DFT results

Crystal, Space group, Case, Functional, Remark, Result
amorphous InGaZnO4 (cooled at 3 K/ps), -, "O atom (of a hydroxyl; neighbours Ga at 1.95 Å (which has 5 O), In at 2.14 Å (6 O); H at 0.982 Å; 0.98 Å from the defect) at interstitial H (charge +1; as a hydroxyl; nearest metals Ga at 2.3 Å, Ga at 2.7 Å, In at 2.8 Å, Zn at 2.9 Å and In at 3.0 Å), 1 eV broadening, energy scale calibrated to ZnO's measured peak", r2SCAN with half a core hole, not checked against measurements; a learned potential made the glass; includes a lasting rearrangement of the glass, "O K-edge XANES peak height (absolute cross section, peak 1 of 3) 0.59 Mb; peak absorption cross section at the oxygen K edge (2nd peak out of 3) 1.36 Mb; O K-edge XAS peak height (absolute cross section, 3rd of 3 peaks) 1.42 Mb"
freestanding (001)-oriented tetragonal ZrO2 (P42/nmc) thin film with a thickness of 6 cation layers, -, "orientation given for a 3.6 × 3.6 × 5.2 Å bulk cell, excess oxygen bound as peroxide, 1 O per 26 Å² cell on each surface", r2SCAN+rVV10, not checked against measurements, "E_surf (mean of both faces, relative to the crystal and free O2 at 0 K) 1.6 J/m^2; energy with respect to the bulk monoclinic (P21/c) phase and isolated O2 at 0 K 491.1 meV per cation; bulk energy of the parent phase with respect to monoclinic P21/c bulk 60.9 meV per cation; reaction energy per O added to the bare film as a peroxide from O2 (negative if favourable) -0.078 eV; magnitude of the vacuum potential step across the slab 0.00 eV; ionization energy shift with respect to the bare film (referenced to the bulk band edge, average of both faces) 0.07 eV"
a parallel bilayer of H-WTe2 on H-MoTe2 with its upper layer shifted 5/6 of the cell's long diagonal from AbA AbA stacking, -, "sites lettered from the bottom, anions in capitals, strained to a common lattice, AbA BcB is at 1/3", r2SCAN+rVV10, not checked against measurements, energy relative to AbA BcB stacking 51.00 meV per unit cell; d_int (distance between the layers' facing atomic planes) 3.982 Å; ΔV (top vacuum − bottom vacuum) 32.9 mV
β-WB, "Cmcm, No. 63", -, GGA-PBEsol, not checked against measurements, AFS (sum of spin-up and spin-down) 43.9 Å⁻²; average Fermi velocity 7.78 ×10⁵ m/s; N(EF) 0.408 states/(eV atom)
Cl-atom loss on electron ionization of gaseous CH3Cl (products: CH3⁺ + Cl + 2 e⁻), -, -, PBE0-D3(BJ)//ωB97X-D3(BJ), -, thermochemical onset at 0 K 13.53 eV
TaN, "P-6m2, No. 187", "WC prototype, isotropic in-plane tensile strain in (11-20), out-of-plane dimension relaxed", r²SCAN, -, length of the most stretched Ta–N bond at 10% biaxial strain 2.530 Å; length of the most stretched Ta–N bond at 12% biaxial strain 2.630 Å; length of the most stretched Ta–N bond at 14% biaxial strain 2.745 Å; length of the most stretched Ta–N bond at 16% biaxial strain 3.236 Å
Si dangling bond (backed by two N and one O) with Sb in place of the Si near the interface of Si4O5N2 on Si(001), -, "depth in a-Si4O5N2 = 1.9 Å, relative to interface 1", HSE, one site in one model, "net spin moment of the cell at charge 0 0.00 Bohr magnetons; shortest bond length of the Sb atom, to O, charge state 0 1.937 Å; IAO atomic charge of Sb for the defect in charge state 0 1.38 e"
non-crystalline In–Ga–Zn oxide with [In]:[Ga]:[Zn] = 1:1:2, -, "O atom (bonded to 1 In, 1 Ga and 2 Zn; 3.58 Å from the defect) at interstitial H (charge -1; as H on metal; nearest metals Ga at 1.7 Å, In at 1.9 Å, Zn at 2.7 Å, In at 3.1 Å and Zn at 3.2 Å)", HSE06 on r2SCAN geometries, such values missed their lab check; a learned potential made the glass; usually not the lowest form at this charge, electric quadrupole coupling constant C_Q of the O-17 nucleus 2.73 MHz
Si solute at the Σ19 (116)/[1-10] symmetrical tilt grain boundary of bcc Mo, -, 0.61 nm² per solute atom, GGA-PBEsol, only its sign in r2SCAN was checked against measurements, "Rice-Wang strengthening energy per solute atom (positive = strengthening, negative = embrittling), solute in its most stable site on either fracture surface -0.04 eV"
alpha-Al2O3, -, "Rh_Al, overall spin moment 2 μB when the defect charge is +2, 1 μB when it is +1", HISS, this method missed its lab check, ε(+2/+1) − Ev 0.54 eV; Ec − ε(+2/+1) 8.90 eV
the aqueous cleavage of the Si-O bond of SiF3-OB(OH)3⁻ (a cluster model of borosilicate glass) by OH⁻, -, "3 further explicit waters, etchant at 1 mol/L, associative path", r2SCAN-D4/SMD//B3LYP-D4, this method missed its lab check; the change with temperature is unreliable; continuum solvation is poor at so high a charge, "log₁₀(k_TST/s⁻¹) per bond (80 °C, [etchant] = 1 M) 4.8"
diamond cubic Si, -, "(B_Si + V_Si) complex, charge 0, spin 1/2, about Cs symmetry, nucleus: Si with 4 Si at 2.34 to 2.38 Å, 5.94 Å from the atom with the most spin, mean of 2 alike", HSE, the isotropic part lacks core polarization, isotropic HFCC of ²⁹Si -19.0 MHz; anisotropic ²⁹Si hyperfine constant b (A∥ = a + 2b) -3.33 MHz